Computed values

- Cu3S2 in P-42_1m, wavelength: 633, thickness: 200: PBEsol, from the optical spectrum plasma energy of the free electrons 2.41 eV
- IrMgSn in F-43m, wavelength: 633, thickness: 10: PBEsol, from the optical spectrum plasma energy of the free electrons 6.53 eV
- PSbZr2 in P6_3/mmc: r2SCAN, from the optical spectrum plasma energy of the free electrons 2.52 eV
- CdI2-type rhodium ditelluride: r2SCAN, from the optical spectrum plasma energy of the free electrons 4.98 eV
- AuK4Li5 in I4/mmm: r2SCAN, from the optical spectrum plasma energy of the free electrons 3.83 eV
- AuSb8 in P-3m1: r2SCAN, from the optical spectrum plasma energy of the free electrons 4.07 eV
- I2SeY3 in R-3m: r2SCAN+rVV10, from the optical spectrum plasma energy of the free electrons 3.72 eV
- Li4Au2InSn in P-4m2: r2SCAN, from the optical spectrum plasma energy of the free electrons 6.36 eV
- Ga6Rh4Sr in P-6m2: r2SCAN, from the optical spectrum plasma energy of the free electrons 4.18 eV
- Na6HgCd in Fm-3m: r2SCAN, from the optical spectrum plasma energy of the free electrons 3.94 eV
- Nb4Mo11 in I4/m: r2SCAN, from the optical spectrum plasma energy of the free electrons 6.87 eV
- Lu2Cd3Sn3 in R-3m: r2SCAN+rVV10, from the optical spectrum plasma energy of the free electrons 5.41 eV
- BaGe2Mg2 in I4/mmm: r2SCAN, from the optical spectrum plasma energy of the free electrons 1.99 eV
- Al6Au2Pt in P-3m1: r2SCAN, from the optical spectrum plasma energy of the free electrons 7.39 eV
- AuLiSn in F-43m: r2SCAN, from the optical spectrum plasma energy of the free electrons 7.24 eV
- Ca3PdSr in P4/mmm, wavelength: 633, thickness: 10: PBEsol, from the optical spectrum plasma energy of the free electrons 3.32 eV